Computed values

## GaAl2P3 (P3m1)
r2SCANh results
theoretical lowest direct bandgap: 2.994 eV

## ReAl$_{6}$ (Cmcm)
MACE-MPA-0 (machine-learned potential) results
mean atomic volume: 16.1 Å³ per atom

## delafossite copper aluminum oxide (R$\bar{3}$m), ε$_{biax}$ = -0.8% in the (0001) plane
DFT-PBE results
m$_{e}$*: 0.69 mₑ

## Li$_{2}$MnO$_{2}$ (Immm)
rSCAN results
remark: not the ground state; doubtful: the run may have ended in a false, metastable or unconverged electronic or spin state
highest spin magnetic moment among all atomic sites: 2.929 Bohr magnetons

## MgZnO$_{2}$ (Cmmm), ε$_{biax}$ = -1.6% in the (001) plane
rigid-ion Morse (force field) results
strain energy E$_{s}$: 1.700 meV/atom
mean in-plane stress (negative in compression): -1.287 GPa

## Sc$_{2}$InGaO$_{6}$ (R3), uniaxial strain ∥ [1$\bar{1}$00]: +3%
r2SCAN+D3(BJ) results
remark: without LO-TO splitting
highest-frequency Γ mode without LO–TO splitting: 647 cm-1

## Pd3Cu3Sn2 (R-3m)
revTPSS results
remark: doubtful: it includes the strain energy of another functional's geometry
ΔH$_{f}$: -0.27 eV atom⁻¹

## WTaNbMo$_{3}$ (Cmm2)
revPBE results
remark: doubtful: it includes the strain energy of another functional's geometry
ΔH$_{f}$: -0.03 eV atom⁻¹

## silica (P6$_{2}$22)
RPBE+D3 results
remark: doubtful
harmonic average of the effective mass of holes over crystal directions: 2.796 mₑ

## quartz-type germanium dioxide
LAK results
theoretical lowest direct bandgap: 4.203 eV
measured: band gap = 6.6 eV (hexagonal, quartz type)

## Re$_{3}$Mn$_{3}$In$_{2}$C$_{2}$ (P4mm)
SevenNet-l3i5 (machine-learned potential) results
remark: not the ground state; without LO-TO splitting
highest-frequency Γ mode without LO–TO splitting: 962 cm-1

## MoAg (Pm$\bar{3}$m)
DFT-PBE results
ΔH$_{f}$: 0.97 eV atom⁻¹

## Bi$_{2}$SeTe$_{2}$, two-dimensional crystal, +2% in-plane uniaxial strain perpendicular to the shortest lattice vector, other dimensions fixed
DFT (r2SCAN) results
harmonic average of the effective mass of holes over crystal directions: 0.566 mₑ

## Pb$_{2}$CdSSe$_{2}$ (Immm)
DFT-PBEsol results
mean atomic volume: 25.6 Å³ per atom

## Li$_{2}$PtGa (F$\bar{4}$3m), ε$_{biax}$ = -1.5% in the (110) plane
DFT-PBEsol results
average DOS within approximately ±0.2 eV of the Fermi level: 0.333 states/eV per atom
mean carrier speed at the Fermi energy: 8.771 10⁵ m/s
strain energy E$_{s}$: 3.648 meV/atom
mean in-plane stress (negative in compression): -2.973 GPa

## PbCdSe$_{2}$ (P3m1)
MACE-MPA-0 (machine-learned potential) results
ΔH$_{f}$: -0.50 eV atom⁻¹

## LaHg$_{2}$ (P6/mmm), ε$_{biax}$ = -3% in the (0001) plane
DFT (r2SCAN) results
average DOS within approximately ±0.2 eV of the Fermi level: 0.727 states/eV per atom
mean carrier speed at the Fermi energy: 4.489 10⁵ m/s
strain energy E$_{s}$: 18.48 meV/atom
mean in-plane stress (negative in compression): -3.684 GPa

## Fe$_{3}$PdPt$_{3}$Ni$_{5}$ (Pmmm)
MACE-MPA-0 (machine-learned potential) results
frequency of the lowest Γ-point optical mode (negative values denote imaginary frequencies): 82.53 cm-1

## cubic potassium hexabromostannate (Fm$\bar{3}$m), ε$_{biax}$ = -0.75% in the (001) plane
DFT-PBE results
theoretical lowest direct bandgap: 1.063 eV

## Co4IrSi10 (C2/m)
RPBE results
average DOS within approximately ±0.4 eV of the Fermi level: 0.356 states/eV per atom

## SnHf$_{3}$Se$_{8}$ (P$\bar{4}$)
GLLB-SC results
harmonic average of the effective mass of holes over crystal directions: 1.504 mₑ

## Mn$_{2}$SeTe (P2/m), uniaxial strain ∥ [001]: +1.5%
PET-OMat-S (machine-learned potential) results
mean atomic volume: 22.5 Å³ per atom

## Mg$_{2}$ZrSnO$_{6}$ (Fm$\bar{3}$m)
DFT-PBE results
m$_{e}$*: 0.25 mₑ

## Li4CaN2 (I41/amd), on the lattice of Li4SrN2
DFT-PBEsol results
⟨d$_{NN}$⟩: 2.059 Å
⟨d⟩ from the Ca site to its 6 NNs: 2.607 Å

## TaSi$_{2}$CGe$_{2}$ (P3m1)
revPBE results
ΔH$_{f}$: 0.28 eV atom⁻¹

## KNaH4N2 (Pm), at 3 GPa
PW91 results
m$_{e}$*: 0.41 mₑ

## CoRh4Al5 (P4/m)
DFT-PBEsol results
mean atomic volume: 12.8 Å³ per atom

## TlGaPAs (Pmm2)
DFT-PBEsol results
bulk modulus K: 62 GPa

## ordered Cd0.5Mg0.5Cl2, 2D sheet, biaxially strained in plane by +0.8%
hybrid DFT (HSE06) results
theoretical lowest direct bandgap: 5.622 eV

## Zn$_{3}$O$_{4}$ (Fd$\bar{3}$m)
DFT-PBEsol results
average DOS within approximately ±0.4 eV of the Fermi level: 0.813 states/eV per atom
G$_{Hill}$: 45.69 GPa
E$_{VRH}$: 125.6 GPa
C11: 205.5 GPa
C12: 148.4 GPa
C44: 62.65 GPa

## GaAlAs2 (P-4m2), on the lattice of GaAlP2
DFT (LDA) results
remark: doubtful
orientationally averaged electronic relative permittivity ε$_{r}$,∞: 10.40

## BiInSe$_{3}$, two-dimensional crystal
CHGNet 0.3.0 (machine-learned potential) results
remark: without LO-TO splitting
highest-frequency Γ mode without LO–TO splitting: 139 cm-1